We ran hybrid DFT (HSE06) on C on the O site near the a-SiO2/a-InGaZnO4 heterointerface (interface model 2) (z = 3.4 Å into amorphous InGaZnO4, with z = 0 at interface 2) (remark: one site in one model; a metastable level; the defect moves or rebonds away from this site; includes a wider rearrangement of the stack; an unsure charge correction; its depth differs with its charge; this method missed its lab check) and found that its ε(+5/+4) − E_VBM, a-InGaZnO4 is 1.07 eV. When Ta(N(CH3)2)2 adsorbed on Al-terminated Al3Ta(110) precovered with 17.2 Al per nm² (surface cell area 1.4 nm²) is calculated with rev-vdW-DF2, the shortest Ta-Al distance (adsorbate Ta, surface Al) is 2.73 angstrom, the shortest N-Al distance (adsorbate N, surface Al) is 2.00 angstrom, the longest Ta–N bond in the adsorbed species is 2.23 angstrom, the longest C–N bond in the adsorbed species is 1.49 angstrom and the Ta-C bond length of the adsorbed species is 2.78 angstrom. When the 18 O atoms (those within 4 Å of the defect) at an O vacancy with one H 3.5 Å away (charge -1; as H on metal; the missing O was bonded to 3 In and 1 Zn; the metals nearest to the vacant site are In at 1.9 Å, In at 2.2 Å, In at 2.2 Å, In at 2.4 Å and Zn at 2.9 Å) in In-Ga-Zn oxide (amorphous, 4:2:3 metal atomic ratio) is calculated with DFT (r2SCAN) (remark: not checked against measurements; a learned potential made the glass; it may ionize in a larger cell; metals trap two of the electrons, and in HSE06 such forms are almost never as stable as charge +1; without the cell's charged background, about 0.2 eV higher per unit of positive charge), the site-averaged initial-state O 1s CLBE shift relative to the same sites without the defect is -0.09 eV. We ran HSE06 ΔSCF on r²SCAN+rVV10 geometries on a surface Ti atom (bonded to 5 O, and to O of the adsorbate; 1.5 Å below the adsorbate-free surface's top heavy atom) beside the adsorbed product of the step O-Ti(OEt)3* + H2O → O-Ti(OH)(OEt)2* + EtOH (earlier: Ti(OEt)4 monomer binds at O-H and loses OEt as EtOH) on hydroxylated anatase TiO2(001) slab with 4.7 terminally bound OH per nm² of surface (0.78 nm⁻² coverage) (remark: its lab check passed, but had no case like this; the real surface's full reconstruction is left out; the product may have lower forms; less sure for a transition metal in a compound) and found that its ΔEB(Ti 2p3/2) relative to the substrate line is -0.16 eV. We ran LAK ΔSCF on r²SCAN geometries on an O atom (neighbours Zn at 1.86 Å (which has 4 O), Zn at 2.01 Å (5 O), In at 2.12 Å (5 O), In at 2.27 Å (5 O); 2.72 Å from the defect) at an O vacancy (charge 0; the missing O was bonded to 2 In and 2 Zn; nearest metals In at 1.6 Å, Zn at 1.9 Å, In at 2.2 Å, Zn at 2.7 Å and In at 3.8 Å) in amorphous In-Zn oxide (In:Zn = 5:1) (remark: not checked against measurements; a learned potential made the glass; it may ionize in a larger cell) and found that its ΔEB(O 1s) with respect to the pristine-film O average is 0.35 eV. When an F atom (bonded to P) of intact adsorbed PF5 on hydroxylated alpha-phase Al2O3 (0001) with 15.3 × 10¹⁴ bridging OH groups per cm² (0.73 nm⁻² coverage) is calculated with HSE06 ΔSCF on r²SCAN+rVV10 geometries (remark: not checked against measurements; at best metastable, as a reacted form is lower; a bond of the surface opens), the core-level F 1s binding-energy shift relative to F bonded to P in gaseous PF5, a mean over 5 such atoms is -4.00 eV. We ran r²SCAN+rVV10 on Zn-site Ir in tetragonal ordered Mg0.5Zn0.5Se (space group P-4m2, No. 115) (alloy with ordered site occupancies) and found that its Ir–Se nearest-neighbour bond length for charge +1 is 2.45 angstrom, its magnitude of the Ir displacement from its lattice site for defect charge +1 is 0.02 angstrom, its Ir–Se nearest-neighbour bond length for charge 0 is 2.51 angstrom, its magnitude of the Ir displacement from its lattice site for defect charge 0 is 0.00 angstrom, its Ir–Se nearest-neighbour bond length for charge -1 is 2.47 angstrom and its magnitude of the Ir displacement from its lattice site for defect charge -1 is 0.51 angstrom. We ran r²SCAN+rVV10 on a surface O atom (bonded to Si, and to V of the adsorbate; 0.4 Å below the adsorbate-free surface's top heavy atom) beside the adsorbed product of the step O-VO(OiPr)2* + H2O → O-VO(OH)(OiPr)* + iPrOH (earlier: VO(OiPr)3 binds at O-H and loses OiPr as iPrOH) on α-cristobalite SiO2(101) with 4.9 single silanols per nm² (coverage 0.61 per nm²) (remark: the product may have lower forms) and found that its d_O-Si is 1.62 angstrom and its O–V(ads) bond length is 1.78 angstrom. We ran r²SCAN ΔSCF on r²SCAN+rVV10 geometries on a C atom (in C7H11HfN; bonded to 3 H and N; one of 2 alike) of the adsorbed product of the step O-H* + O-Hf(C5H5)(NMe2)2* → (O)2Hf(C5H5)(NMe2)* + HNMe2 (earlier: HfCp(NMe2)3 binds at O-H and loses NMe2 as HNMe2) on HfO2 (amorphous, 6.7 surface OH per nm²) (0.84 nm⁻² coverage) (remark: its lab check passed, but had no case like this; one small patch, and a learned potential made the glass; the product may have lower forms) and found that its EB(C 1s) (adsorbate-free surface E_vac = 0, calibrated to one experimental line) is 289.77 eV. We ran hybrid DFT (HSE06) on an P-for-Si substitution at a Si dangling bond with three N back-bonds near the interface of Si3N4 on polar GaN surfaces (interface 2 between GaN (N face, (000-1)) and amorphous Si3N4, 5.1 Å into the Si3N4) (remark: one site in one model; the defect moves or rebonds away from this site) and found that its net spin magnetic moment in charge state +2 is 0.00 μB, its shortest bond distance from the P atom, to a neighbouring N, charge state +2 is 1.518 angstrom and its intrinsic atomic orbital charge, P atom, q = +2 is 1.68 e. When a Zn atom (bonded to 4 O at 1.92 to 2.10 Å) in amorphous In-Zn oxide (In:Zn = 2:1) (defect-free, quenched sample 5) is calculated with HSE06 on r²SCAN geometries (remark: such values missed their lab check; a learned potential made the glass), the C_Q (e²qQ/h) of ⁶⁷Zn is 22.7 MHz. We ran RPBE ΔSCF on r²SCAN+rVV10 geometries on a C atom (bonded to 3 H and N; one of 4 alike) of intact adsorbed SiMe2(NMe2)2 on clean Pd(111) (0.95 nm⁻² coverage) (remark: not checked against measurements) and found that its vacuum-referenced C 1s binding-energy shift (work function of the adsorbate-free surface added) vs. gas-phase SiMe2(NMe2)2 (C bonded to 3 H and N) is -0.48 eV.